DFT results

Compound; Symmetry; Case; Theory; Remark; Result; experiment
Si(111) with mixed Br/H/OH termination (1/3 ML each) under −2% strain; -; -; VASP (PBE); counted from the hydrogen-terminated face; added surface stress 0.0237 N/m; -
α-Na2MoO4; -; -; r2SCAN; -; "density 3.67 g/cm³; energy above competing phases -103 meV/atom; cohesive energy 4.97 eV/atom"; density 3.6 g/cm³ (cubic, H1_1 type)
Ba3PdO; R-3c, no. 167; (10-14) surface plane; r2SCAN+rVV10; -; surface energy 0.48 J/m²; -
ScIrAs; F-43m; -; PBE; -; theoretical band gap 0.00 eV; -